Simulation summary

crystal  space group  case  theory  calculated band gap [eV]  experiment
VZr2N3  C2/m, monoclinic  -  r²SCAN+rVV10  0.0  -
Heusler GaRu2Nb  -  -  r²SCAN-L  0.0  -
CaZn2SeO6  R-3  on the lattice of CaZn2TeO6  DD-r²SCANH  4.7  -
TaSi2C3  P3m1, trigonal  under uniaxial strain of +2% in the [0001] direction  r2SCAN  0.0  -
TiSi2C3  P3m1, trigonal  under uniaxial strain of -1% in the [0001] direction  B3PW91  2.4  -
Ga2Sr2O5  C2/m, monoclinic  -  HSE06  4.3  -
BeCuP  F-43m  -  HSE06  1.4  -
magnesium metasilicate post-perovskite  -  under uniaxial strain of +1% in the [010] direction  HSE06  6.9  unstrained MgSiO3 (enstatite, Pbca): band gap 8.8 eV (300 K, normal-incidence specular reflectance)
CdPbBr2I2  C2/m, monoclinic  -  HSE06+D3  3.4  -
ordered Mg0.75Zn0.25S0.75Se0.25  P3m1, trigonal  -  HSE06  3.3  -
PdRb2F5  P4/mmm, tetragonal  at p = 7.5 GPa  HSE06  0.0  -
chalcopyrite zinc silicon nitride  -  (110) in-plane biaxial strain of +3%  r2SCAN  3.4  -